Simulation summary

Compound & Space group & Case & Method & E(compound) − E(competing-phase mixture) in DFT-LDA [meV atom⁻¹] \\
\hline
rhombohedral RuCu$_{4}$Al$_{7}$ & No. 166 & compare: mixture & LDA against the same mixture & 44 \\
orthorhombic Li$_{2}$HPO$_{4}$ & No. 31 & compare: mixture & LDA against the same mixture & 42 \\
triclinic K$_{3}$Na$_{3}$(NO$_{2}$)Br$_{5}$ & No. 1 & compare: mixture & LDA against the same mixture & 37 \\
monoclinic Ho$_{2}$CrO$_{6}$ & No. 15 & compare: mixture & LDA against the same mixture & -28 \\